Calculations on Li₆AsPS₂Se₆ (Cm) with PBEsol+D3(BJ) (remark: doubtful: it includes the strain energy of another functional's geometry) yield a ΔE_mix vs. Cm Li₃PSSe₃ and Cm Li₃AsSSe₃ of 0.429 meV/atom.